Within r²SCAN, Al,Ga-codoped polar orthorhombic (Pca2_1) Hf₀.₅Zr₀.₅O₂ with Al on 6.25% and Ga on 6.25% of the cation sites and compensating vacancies on 3.12% of the O sites (fully relaxed, single Hf₁₄Zr₁₄Al₂Ga₂O₆₂ SQS) (remark: the polar phase is strongly distorted) is found to have a mean static permittivity (at fixed strain) of 24.4, a static permittivity along the long axis a (at fixed strain) of 20.1, a static permittivity along b (at fixed strain) of 25.7 and a static permittivity along the polar axis c (at fixed strain) of 27.5.
Within ωB97M-V//r²SCAN+rVV10, aniline adsorbed on β-Si3N4(0001) with 6.0 OH and 6.0 NH per nm² (associative (non-dissociative) adsorption at 0.67 nm⁻²) (remark: not checked against measurements; the surface is metastable, as it has a lower form) is found to have an adsorption energy (negative if bound) of -0.80 eV.
Phosphorus replacing oxygen (P(O)) in α-quartz silica (P3₂21) (spin magnetic moments of 1 and 0 μB in charge states +4 and +3, respectively, metastable in charge state +3) was studied in DD-r²SCAN (remark: it has rearranged away from the named sites; one charge is never the lowest (negative U); a lower electronic state was found; an unsure charge correction; such values missed their lab check), where its emission width at 0 K (electron capture at charge +4) equals 0.61 eV and its emission width at 0 K (hole capture at charge +3) equals 0.61 eV.
Mn on Zn's site in wurtzite ZnO (P63mc) was studied in r²SCAN with HSE06 band edges (remark: less sure for a partly filled d or f shell; a charge may not be stable; an unsure finite-size correction; the host's gap may be too narrow; this method missed its lab check), where its transition level above valence band (+3/+2) equals 0.15 eV and its transition level below conduction band (+3/+2) equals 2.39 eV.
Within scalar-relativistic r²SCAN, an isolated pair of neutral He and Zr atoms (lowest electronic state found) is found to have an energy of the next electron configuration found above the lowest (0.8 Å apart) of 0.27 eV, an energy of the next electron configuration found above the lowest (0.9 Å apart) of 0.21 eV, an energy of the next electron configuration found above the lowest (1 Å apart) of 0.08 eV, an energy of the next electron configuration found above the lowest (1.1 Å apart) of 0.06 eV, an energy of the next electron configuration found above the lowest (1.2 Å apart) of 0.18 eV and an energy of the next electron configuration found above the lowest (1.3 Å apart) of 0.29 eV.
Within harmonic transition-state theory on rev-vdW-DF2, the SiH₃N(CH₃)₂* → N(CH₃)₂* + SiH₃* step on ruthenium/silicon-terminated CsCl-type RuSi(110) (remark: this method missed its lab check on barriers; the saddle has no imaginary mode on a rigid slab; it probably has a faster way to split) is found to have a log10 of the forward rate constant in s⁻¹ (200 °C) of 2.0, a log10 of the forward rate constant in s⁻¹ (300 °C) of 4.0, a log10 of the forward rate constant in s⁻¹ (400 °C) of 5.4, a log10 of the backward rate constant in s⁻¹ (300 °C, per site at unit coverages) of 8.8 and a log10 of the reaction probability per collision from the gas (300 °C) of 0.0.
Within r²SCAN, the tungsten–vacancy complex (W(In)–V(In)) in IGZO (P2/m) (ordered cations, ground-state configuration in each charge state) (remark: the supercell may bias an open shell's anisotropy; not checked against measurements) is found to have a slope of the formation energy with tensile biaxial strain in the (001) plane (charge -1, Fermi level at the valence band top) of 91 meV/% and a slope of the formation energy with tensile strain under uniaxial stress along [100] (charge -1, Fermi level at the valence band top) of 22 meV/%.
Within a collision-limit estimate on CCSD(T)//PBE0-D3(BJ), the gas-phase reaction ZrCl3(OtBu) → ZrCl3 + OtBu (remark: not checked against measurements) is found to have a log10 of an upper bound on the high-pressure rate constant in s⁻¹ (200 °C) of -37.3, a log10 of an upper bound on the high-pressure rate constant in s⁻¹ (300 °C) of -27.5 and a log10 of an upper bound on the high-pressure rate constant in s⁻¹ (400 °C) of -20.5.